1. L12 NbCo3 (Pm-3m), -2% biaxial strain in the (001) plane: DFT (PBE) lowest q = 0 optical phonon frequency ν_opt (minus sign if imaginary) 177.3 cm-1